DFT (LDA) run on HfTeSe4 [P2/m, No. 10], freestanding sheet, 2 layers thick finished: ionization potential (IP) = 5.86 eV
DFT-PBEsol run on A15 Mo3Ge [Pm-3n], neutral Mo vacancy, 32-atom cell finished: average outward breathing displacement of the defect's nearest neighbours = -0.040 Å, largest host-atom relaxation distance = 0.114 Å
DFT-r2SCAN run on Ba3CuIn intermetallic [C2/m, No. 12] finished: theoretical E_g = 0.00 eV
r2SCAN+rVV10 run on keithconnite (Pd20Te7), Mn-on-Pd substitution (site 3 of 4), substituted fraction x = 1/20 finished: ΔE_sub = -0.18 eV
DFT-r2SCAN run on Yb2O2S (ytterbium oxysulfide) [P-3m1, No. 164], neutral missing O atom, periodic cell with 30 atoms (remark: doubtful) finished: density of states within about 0.4 eV of the Fermi energy = 4.246 states/eV per atom
r2SCAN+D4+SOC run on In6GaBi2 intermetallic [C2/m, No. 12], (100) slab, 9.2 Å thick layer finished: theoretical E_g = 0.00 eV
PET-OMat-S+D3(BJ) (machine-learned potential) run on indium gallium aluminum nitride InGa2Al5N8 [P3m1, No. 156], neutral missing Al atom (site 5 of 5), 64-atom supercell, referenced to the pure elements finished: E_form = 8.40 eV
HISS run on Sn4GeS4Se [Cm], neutral S vacancy (site 2 of 4), 30-atom cell finished: theoretical HOMO-LUMO gap = 0.000 eV
TM run on HfNb2Mo intermetallic [P4/mmm, No. 123], (110) slab, 4.6 Å thick layer (remark: doubtful: it includes the strain energy of another functional's geometry) finished: E_surf = 2.47 J/m2
DFT-PBEsol run on LuScV3O8 [Cm] finished: volume per atom = 11.0 Å³/atom
DFT-HSE06 run on La2Zn5Sn intermetallic [P21/m, No. 11], Ca-on-La substitution (15-fold site), substituted fraction x = 1/8 finished: density of states within about 0.4 eV of the Fermi energy = 0.376 states/eV per atom
DFT-HSE06 run on indium bismuth selenide InBiSe2 [R-3m, No. 166], (10-10) slab, 6.1 Å thick layer finished: ionization potential (IP) = 4.83 eV
DFT-r2SCAN run on Y8O3N [C222, No. 21] finished: mean N–neighbor distance (6 nearest neighbors) = 2.403 Å
r2SCAN-L run on La2IrPd3Ga4 intermetallic [P-4m2, No. 115], neutral Pd interstitial, 30-atom supercell, referenced to the pure elements (remark: doubtful: it includes the strain energy of another functional's geometry) finished: E_form = 0.79 eV
DFT-HSE06 run on Hf2AlC MAX phase, (10-10) slab, 11.2 Å thick layer (remark: doubtful: it includes the strain energy of another functional's geometry) finished: E_surf = 2.64 J/m2
HSEsol run on thallium indium sulfide Tl5InS4 [C2/m, No. 12] finished: theoretical E_g = 0.82 eV
v2-sregTM run on Sc2RuPd [P4/mmm], (110) surface, 9.1 Å film finished: workfunction = 4.09 eV
r2SCAN+D3(BJ)-ATM run on Ti3InAl2 intermetallic [P4/mmm, No. 123], (101) slab, 8.4 Å thick layer finished: density of states within about 0.2 eV of the Fermi energy = 1.007 states/eV per atom
DFT-HSE06 run on ZrSi2 (zirconium disilicide) [C2/c, No. 15], W-on-Zr substitution, substituted fraction x = 1/10 finished: density of states within about 0.4 eV of the Fermi energy = 0.277 states/eV per atom
optPBE-vdW run on Y8As3PS4 [R-3m, No. 166], neutral missing S atom (site 2 of 2), 32-atom supercell, referenced to the pure elements (remark: doubtful: it includes the strain energy of another functional's geometry) finished: E_form = 4.68 eV
DFT-r2SCAN run on NaBa3Ta2O9 [P-3m1], neutral Ba vacancy (site 1 of 2), 30-atom cell finished: average outward breathing displacement of the defect's nearest neighbours = 0.103 Å, largest host-atom relaxation distance = 0.707 Å
DFT-HSE06 run on ZrCu2Ga intermetallic [P63/mmc, No. 194] finished: density of states within about 0.2 eV of the Fermi energy = 0.321 states/eV per atom
DFT (LDA) run on lanthanum arsenide LaAs5 [P21/m, No. 11], neutral missing La atom, 36-atom cell, As-rich growth conditions (remark: doubtful: it includes the strain energy of another functional's geometry) finished: E_form = 2.00 eV
DFT-r2SCAN run on Y3Co intermetallic [Pnma, No. 62], (100) slab, 6.9 Å thick layer finished: E_surf = 1.10 J/m2